Calculated properties

Q: What does DFT-r2SCAN give for monoclinic Li5YO4 (#10)?
A: The bulk modulus is 98 GPa.

Q: What does DFT-r2SCAN give for the trigonal K2In7(10-11) surface (#164)?
A: The work function is 3.7 eV.